(101)-oriented alpha-cristobalite SiO2 with 4.9 Q3 Si-OH surface sites per nm², band of the antisymmetric Si-O stretch of O bonded to two Si (one mode per cell) at the reacting site after the step O-H* + SiMe3(NC4H8) → O-SiMe2(NC4H8)* + CH4, 1.6 nm² cell / DFT (PBEsol) (remark: such values missed their lab check in r2SCAN+rVV10; the product may have lower forms) / harm. freq.: 1089 cm⁻¹
hydroxylated α-Al2O3(0001), with 15.3 bridging OH per nm², band of the symmetric Al-O stretch of OH bonded to two Al and Ru (mixed with the Al-O stretch of O bonded to two Al and Ru; one mode per cell) at the reacting site after the step O-H* + RuCp2 → O-Ru(C5H5)* + CpH, 1.4 nm² cell / rev-vdW-DF2 (remark: such values missed their lab check in r2SCAN+rVV10; the product may have lower forms; less sure, as it couples to atoms that were held) / harm. freq.: 630 cm⁻¹